{"compound": "RhIn4", "space_group": "P4/mmm, no. 123", "method": "LDA", "volume [A^3/atom]": 23.2}
{"compound": "rock-salt cadmium oxide", "system": "fluorine dopant on an oxygen site, 1-in-16 replacement", "method": "MS-PBEl", "remark": "doubtful: it includes the strain energy of another functional's geometry", "substitutional energy [eV]": -1.20}
{"compound": "In3AlGa2As3Sb3", "space_group": "P31m, no. 157", "method": "r2SCAN", "volume [A^3/atom]": 28.8}
{"compound": "In3Te4", "space_group": "R-3m, no. 166", "system": "iodine dopant on a tellurium site (3-fold site), 1-in-16 replacement", "method": "r²SCAN+D3(BJ)", "density of states N(E) averaged over approximately EF ± 0.4 eV [states/eV per atom]": 0.228}
{"compound": "ordered PdSe0.5S1.5", "space_group": "P21, no. 4", "system": "(100) slab, 17.3 Å thick film", "method": "HSE06", "surface energy per unit area [J m⁻²]": 0.54}
{"compound": "Cs2PdAuO4", "space_group": "Amm2, no. 38", "system": "neutral palladium self-interstitial, 32-site supercell", "method": "PBEsol", "density of states N(E) averaged over approximately EF ± 0.4 eV [states/eV per atom]": 0.452}
{"compound": "LiSb3O4Cl2", "space_group": "Amm2, no. 38", "system": "(110) slab, 3.7 Å thick film", "method": "PBEsol", "EA [eV]": 2.81}
{"compound": "V2Te", "space_group": "P4/nmm, no. 129", "system": "bromine dopant on a tellurium site, 1-in-8 replacement", "method": "vdW-DF2", "substitutional energy [eV]": -0.42}